Within rev-vdW-DF2, flake-C10 adsorbed on Rh(211) (flake-C10: two fused rings of six bare carbon atoms) is found to have a d(C_ads–Rh_surf), shortest of 1.95 Å and a max. C-C bond length (adsorbate) of 1.47 Å.